Computed values

Within harmonic transition-state theory on r2SCAN+rVV10//rev-vdW-DF2, the reaction Mo(PhMe)2* + O* → Mo(PhMe)* + cyclo[C(CH3)(O)CHCHCHCHCH]* on Mo(110) (remark: the same calculation in rev-vdW-DF2 missed its lab check on barriers; the path may rise further; only an estimate, as no saddle converged) is found to have a log10 of the forward rate constant in s⁻¹ (200 °C, per site at unit coverages) of -0.4, a log10 of the forward rate constant in s⁻¹ (300 °C, per site at unit coverages) of 1.7, a log10 of the forward rate constant in s⁻¹ (400 °C, per site at unit coverages) of 3.2 and a log10 of the backward rate constant in s⁻¹ (300 °C, per site at unit coverages) of -12.2.

Within harmonic transition-state theory on RPBE//rev-vdW-DF2, the reaction SiF* + H* → HF* + Si* on Rh(211) is found to have a log10 of the forward rate constant in s⁻¹ (200 °C, per site at unit coverages) of -6.9, a log10 of the forward rate constant in s⁻¹ (300 °C, per site at unit coverages) of -3.4, a log10 of the forward rate constant in s⁻¹ (400 °C, per site at unit coverages) of -0.9 and a log10 of the backward rate constant in s⁻¹ (300 °C, per site at unit coverages) of 9.6.

H2O* + F* -> HF* + OH* on Ir (111) was studied in harmonic transition-state theory on r2SCAN+rVV10//rev-vdW-DF2 (remark: the same calculation in rev-vdW-DF2 missed its lab check on barriers; the saddle is only one stage's, and another may be higher; DFT didn't follow the whole path), where its log10 of the forward rate constant in s⁻¹ (200 °C, per site at unit coverages) equals 9.5, its log10 of the forward rate constant in s⁻¹ (300 °C, per site at unit coverages) equals 10.2, its log10 of the forward rate constant in s⁻¹ (400 °C, per site at unit coverages) equals 10.7 and its log10 of the backward rate constant in s⁻¹ (300 °C, per site at unit coverages) equals 12.9.

the H-transfer step from adsorbed CHCHCHC(CH)CHC to the Ru(0001) surface, CHCHCHC(CH)CHC* → CCHCHC(CH)CHC* + H* was studied in harmonic transition-state theory on optB88-vdW//rev-vdW-DF2 (remark: the same calculation in rev-vdW-DF2 missed its lab check on barriers), where its log10 of the forward rate constant in s⁻¹ (200 °C) equals 11.2, its log10 of the forward rate constant in s⁻¹ (300 °C) equals 11.6, its log10 of the forward rate constant in s⁻¹ (400 °C) equals 11.9 and its log10 of the backward rate constant in s⁻¹ (300 °C, per site at unit coverages) equals 8.1.

the reaction Al(C2H5)(MeCp)* → Al(C2H5)* + (MeCp)* on Al/Sc-terminated Al3Sc(111) was studied in harmonic transition-state theory on RPBE//rev-vdW-DF2, where its log10 of the forward rate constant in s⁻¹ (200 °C) equals 11.6, its log10 of the forward rate constant in s⁻¹ (300 °C) equals 11.7, its log10 of the forward rate constant in s⁻¹ (400 °C) equals 11.8 and its log10 of the backward rate constant in s⁻¹ (300 °C, per site at unit coverages) equals 4.0.